First-principles data

InGaZnO<sub>4</sub> (amorphous, quench rate = 270 K/ps), O atom (bonded to 2 In and 2 Zn; 2.95 Å from the defect) at an O vacancy (charge 0; the missing O was bonded to 2 In and 1 Ga; nearest metals Ga at 1.1 Å, In at 2.0 Å, In at 3.0 Å, Zn at 3.2 Å and In at 3.6 Å)
functional: LAK on r2SCAN geometries
remark: such values missed their lab check; a learned potential made the glass; includes a lasting rearrangement of the glass
nuclear quadrupole coupling constant C_Q of ¹⁷O: 1.94 MHz

CF<sub>2</sub> on dried a-SiO<sub>2</sub>, free OH density 1.4 × 10¹⁴ cm⁻², with strained, exposed Si, molecularly adsorbed at 0.69 per nm²
functional: HSE06-D3//r2SCAN+rVV10
remark: the same calculation in r2SCAN+rVV10 missed its lab check; one small patch, and a learned potential made the glass; the surface is metastable, as it has a lower form; at best metastable, as a reacted form is lower in r2SCAN+rVV10
adsorption energy, negative when adsorption is favourable: -0.38 eV

reaction Zn(Me-amd)* → Zn* + Me-amd* on Ru(0001), Me-amd: N,N'-dimethylacetamidinate
functional: RPBE//rev-vdW-DF2
remark: this method puts whole depositions too far uphill
reaction energy at infinite separation of the adsorbed species: -0.38 eV